PBEsol run on monoclinic Co16NbTi [C2/m, #12] finished: D(E) averaged from about 0.4 eV below to about 0.4 eV above E_F = 1.179 states/eV per atom, spin polarization near the Fermi level = -52.46 %, maximum local spin moment = 1.388 Bohr magnetons, ΔE_mix vs. I4/mmm TiCo8 and I4/mmm NbCo8 = 0.439 meV/atom
r2SCAN run on monoclinic ordered Ru2Si0.75Ge0.25 [Pm, #6] finished: D(E) averaged from about 0.4 eV below to about 0.4 eV above E_F = 0.763 states/eV per atom, ΔE_mix vs. Pnma Ru2Si and Pnma Ru2Ge = 3.943 meV/atom
HSE06 run on h-Al2Ti finished: D(E) averaged from about 0.4 eV below to about 0.4 eV above E_F = 0.323 states/eV per atom
HSE06 run on tetragonal Al9Ag2Ti [P4/mmm, #123], point defect Au_Ag, 1 in 8 finished: D(E) averaged from about 0.4 eV below to about 0.4 eV above E_F = 0.329 states/eV per atom
r2SCAN+SOC run on AlB2-type HfB2 [P6/mmm, #191], point defect Br_B, 1 in 16 (remark: doubtful: the cell, or its vacuum, may be too small for this result) finished: D(E) averaged from about 0.4 eV below to about 0.4 eV above E_F = 0.181 states/eV per atom
r2SCAN run on monoclinic La4Sb3O4 [C2, #5], neutral point defect V_O (site 2 of 3), 33-atom cell finished: D(E) averaged from about 0.4 eV below to about 0.4 eV above E_F = 0.213 states/eV per atom
HSE06 run on tetragonal Al4NiPtRu2 [P4mm, #99], point defect Pd_Ru (14-fold site), 1 in 8 (remark: doubtful) finished: D(E) averaged from about 0.4 eV below to about 0.4 eV above E_F = 0.246 states/eV per atom
optPBE-vdW run on tetragonal IrRuO4 [I41md, #109] finished: D(E) averaged from about 0.4 eV below to about 0.4 eV above E_F = 0.494 states/eV per atom
r2SCAN+D4+SOC run on Ga2Al3N4P [R3m] finished: D(E) averaged from about 0.4 eV below to about 0.4 eV above E_F = 0.065 states/eV per atom
HISS run on tetragonal PdRhCa2N [P4/mmm, #123], neutral point defect Ca_Pd, 40-atom cell (remark: doubtful: the average over energy may be far from the value at the Fermi level itself, and can even change the other way) finished: D(E) averaged from about 0.4 eV below to about 0.4 eV above E_F = 0.298 states/eV per atom
r2SCAN run on tetragonal Al3Ni2Ru3Ti2 [P4mm, #99], point defect Pt_Ni (next to 4 Al, 4 Ni, 2 Ru and 4 Ti), 1 in 8 finished: D(E) averaged from about 0.4 eV below to about 0.4 eV above E_F = 0.349 states/eV per atom
MS-PBEl run on C15 TaV2 [Fd-3m], Mn substituting for V, 1 in 16 finished: D(E) averaged from about 0.4 eV below to about 0.4 eV above E_F = 1.161 states/eV per atom